According to transition-state theory on optB88-vdW//r2SCAN+rVV10, the reaction O-H* + B2H6 → O-BH2* + BH3* + H2 (with further changes of bonds) on amorphous SiO2 with a methylated surface, used as a model of SiOCH, having 2.8 Si-CH3 and 1.4 OH per square nanometer (1.45 nm² cell, gas at 10 Pa) (remark: r2SCAN+rVV10 missed its lab check on sticking probabilities; one patch of a glass that a learned potential made; other bonds change too; the slab may have a lower form) has a log₁₀ of the net reaction rate per surface site (s⁻¹) at 150 °C, side reactions ignored of -6.8, a log₁₀ of the net reaction rate per surface site (s⁻¹) at 250 °C, side reactions ignored of -5.2, a log₁₀ of the net reaction rate per surface site (s⁻¹) at 350 °C, side reactions ignored of -4.2 and a log₁₀ of the net reaction rate per surface site (s⁻¹) at 450 °C, side reactions ignored of -3.4.

At the transition-state theory on rev-vdW-DF2//r2SCAN+rVV10 level, the reaction MoO2Br* + H2 → MoHO2* + HBr on β-Si3N4(0001) with 6.0 OH and 6.0 NH per nm², carrying the product of O-H* + MoO2Br2 → O-MoO2Br* + HBr (1.50 nm² cell, gas at 10 Pa) (remark: not checked against measurements; the reference surface relaxed to a lower form; the slab has a lower form) shows a log₁₀ of the net reaction rate per surface site (s⁻¹) at 150 °C, side reactions ignored of -14.5, a log₁₀ of the net reaction rate per surface site (s⁻¹) at 250 °C, side reactions ignored of -11.4, a log₁₀ of the net reaction rate per surface site (s⁻¹) at 350 °C, side reactions ignored of -9.2 and a log₁₀ of the net reaction rate per surface site (s⁻¹) at 450 °C, side reactions ignored of -7.6.